Simulation summary

RPBE on r2SCAN geometries run on substitutional Sb on the W site in amorphous W2C, averaged over sites (remark: not checked against measurements; a learned potential made the glass; some hops differ from the host atom's; only 2 sites gave a value; sites were chosen for an easy hop of the host's atom) finished: binding energy with an adjacent tungsten vacancy, positive when binding is favorable = 0.06 eV
RPBE on r2SCAN geometries run on substitutional K on the W site in amorphous W50Si20N30, averaged over sites (remark: not checked against measurements; a learned potential made the glass; some hops differ from the host atom's; only 1 site gave a value; sites were chosen for an easy hop of the host's atom) finished: binding energy with an adjacent tungsten vacancy, positive when binding is favorable = 0.95 eV
r2SCAN meta-GGA run on substitutional B on the W site in amorphous Ta40W35Si25, averaged over sites (remark: not checked against measurements; a learned potential made the glass; only 1 site gave a value; sites were chosen for an easy hop of the host's atom) finished: binding energy with an adjacent tungsten vacancy, positive when binding is favorable = 0.61 eV, vacancy-hop activation energy relative to W self-diffusion (migration barrier difference minus binding energy) = -1.91 eV
RPBE on r2SCAN geometries run on substitutional Hf on the W site in amorphous W36Si14N50, averaged over sites (remark: not checked against measurements; a learned potential made the glass; only 2 sites gave a value; sites were chosen for an easy hop of the host's atom) finished: binding energy with an adjacent tungsten vacancy, positive when binding is favorable = 0.35 eV, vacancy-hop activation energy relative to W self-diffusion (migration barrier difference minus binding energy) = -0.81 eV